First-principles data

Calculations on substitutional Fe on the Co site (Fe$_\text{Co}$) in L12-ordered Pt$_3$Co (1 out of 8) with DFT-HSE06 (remark: doubtful: it includes the strain energy of another functional's geometry) yield a substitution energy of -0.30 eV.